Simulation summary

Task: estimate the r2SCAN result for Gd2GaSbO7 (Imma).
Answer: hole effective mass along the a axis 1.8 m0, effective hole mass along the crystallographic c axis 3.2 m0 and hole effective mass along [010] 4.0 m0

Q: What does r2SCAN give for triclinic AgTiMoO₆ (P1, triclinic)?
A: The effective hole mass 4° away from the [011̄] direction is 1.0 m0, the hole effective mass at 4 degrees from the crystallographic a direction is 2.6 m0 and the effective hole mass 11° away from the [011] direction is 4.5 m0.

Q: What does r²SCAN+U give for inverse spinel NiGa₂O₄ (Imma, orthorhombic)?
A: The hole effective mass along the a axis is 0.83 m0 and the hole effective mass along [010] is 7.6 m0.

Q: What does r²SCAN+U give for monoclinic Li₇Co₃Mn₂O₁₂ (C2/m, monoclinic)?
A: The hole effective mass along the a axis is 3.8 m0, the hole effective mass along [010] is 3.8 m0 and the out-of-plane hole effective mass (⊥ ab) is 12 m0.

Q: What does r2SCAN give for monoclinic Sr₂InTaO₆ (C2/m, monoclinic)?
A: The effective hole mass along a direction tilted 2° from the c axis is 1.9 m0, the hole effective mass along [010] is 2.1 m0 and the hole eff. mass (2° from bc-plane normal) is 5.5 m0.

Q: What does r²SCAN+rVV10 give for tetragonal Rb₂ZrBr₄Cl₂ (I4/mmm, tetragonal)?
A: The valence-band hole effective mass within the ab plane is 0.83 m0.

Task: estimate the r²SCAN+rVV10 result for NaSnP (P3m1).
Answer: valence-band hole effective mass within the ab plane 3.7 m0 and effective hole mass along the crystallographic c axis 0.19 m0

Task: estimate the r²SCAN+rVV10 result for monoclinic Sr₂YPaAs₄ (P2/m, monoclinic).
Answer: effective hole mass 10° away from the [101] direction 0.25 m0, hole effective mass along [010] 0.56 m0 and effective hole mass 9° away from the [101̄] direction 3.0 m0

Q: What does r2SCAN give for trigonal NaTlTcF₆ (P3̄1c, trigonal)?
A: The valence-band hole effective mass within the ab plane is 17 m0.

Task: estimate the r²SCAN+U result for K3Ca2VF9 (P-3m1).
Answer: valence-band hole effective mass within the ab plane 30 m0

Task: estimate the r2SCAN result for Ca3P4O13 (C2/c).
Answer: hole effective mass at 17 degrees from the crystallographic a direction 9.0 m0, hole eff. mass (17° from ab-plane normal) 12 m0 and hole effective mass along [010] 25 m0

Task: estimate the r²SCAN+rVV10 result for monoclinic KScGeS₄ (P2₁/m, monoclinic).
Answer: hole effective mass along [010] 0.43 m0, effective mass of holes in the [101] direction 15 m0 and effective hole mass 19° away from the [101̄] direction 26 m0

Task: estimate the r²SCAN+rVV10 result for triclinic C₁₀H₂₄ClGaN₂O₂ (P1̄, triclinic).
Answer: effective hole mass along the crystallographic c axis 2.2 m0

Q: What does r²SCAN+rVV10 give for Tl3NdSb2Se6 (C2/m)?
A: The hole effective mass at 14 degrees from the crystallographic a direction is 0.78 m0, the hole effective mass along [010] is 0.98 m0 and the hole eff. mass (14° from ab-plane normal) is 1.9 m0.

Q: What does r²SCAN+rVV10 give for InBr (Cmcm)?
A: The effective hole mass along the crystallographic c axis is 0.16 m0, the hole effective mass along the a axis is 0.35 m0 and the hole effective mass along [010] is 1.0 m0.

Task: estimate the r²SCAN+rVV10 result for triclinic C₄H₅IN₄O₂ (P1̄, triclinic).
Answer: hole effective mass at 8° from the b axis 1.9 m0, hole effective mass at 16 degrees from the crystallographic a direction 11 m0 and hole eff. mass (5° from ab-plane normal) 18 m0

Task: estimate the r²SCAN+rVV10 result for orthorhombic LiAgThSe₃ (Cmcm, orthorhombic).
Answer: hole effective mass along [010] 0.34 m0, effective hole mass along the crystallographic c axis 1.8 m0 and hole effective mass along the a axis 2.3 m0

Task: estimate the r²SCAN+rVV10 result for C8H11Cl3CuN4O3 (P-1).
Answer: hole effective mass along [010] 6.3 m0

Q: What does r2SCAN give for Ag3TaO4 (C2/c)?
A: The hole eff. mass (8° from ab-plane normal) is 1.0 m0, the hole effective mass at 8 degrees from the crystallographic a direction is 1.9 m0 and the hole effective mass along [010] is 8.9 m0.

Task: estimate the r²SCAN+U result for Cr4OF11 (P2).
Answer: effective hole mass along the crystallographic c axis 5.0 m0

Task: estimate the r2SCAN result for La3Re2O9 (P-1).
Answer: hole effective mass at 10° from the b axis 4.9 m0 and hole effective mass at 12 degrees from the crystallographic a direction 16 m0

Task: estimate the r²SCAN+rVV10 result for trigonal Np₂H₂I₃Cl (P3m1, trigonal).
Answer: valence-band hole effective mass within the ab plane 7.4 m0

Q: What does r2SCAN give for tetragonal CsSrH₂F (P4/mmm, tetragonal)?
A: The valence-band hole effective mass within the ab plane is 0.88 m0 and the effective hole mass along the crystallographic c axis is 1.6 m0.

Task: estimate the r2SCAN result for rhombohedral AgH₃F₄ (R3̄c, rhombohedral).
Answer: valence-band hole effective mass within the ab plane 4.6 m0 and effective hole mass along the crystallographic c axis 10 m0